DFT results

GGA-PBEsol run on N diffusion along the Σ3 (110) twist grain boundary in bcc Mo (remark: the same calculation in r2SCAN missed its lab check) finished: Em(N_i) along [11̄2] = 1.69 eV, Em(N_i) along [11̄1̄] = 1.68 eV